Calculations on a Si dangling bond (backed by three O) with added OH near the interface of SiO2 on Si0.75Ge0.25(001) strained to Si (3.6 Å from interface 2 on the amorphous SiO2 side) with HISS (remark: one site in one model; shallow levels aren't counted; a lower structure may be missing) yield a stable charge state for EF from EV to EC in Si0.75Ge0.25 of 0.00 e.